With r2SCAN+D3(BJ), we obtain for GaAgPd4P (P4/mmm) a theoretical energy band gap of 0.00 eV.